crystal, space group, case, method, density of states within about 0.4 eV of the Fermi level [states/eV per atom]
TiPt5P, P4/mmm, "Te_P defect, 1 in 4", LDA, 0.697
Nb2WSe2Te4, P3m1, "V_Nb (q = 0) defect (site 1 of 2), 36-atom cell", HSE06, 0.338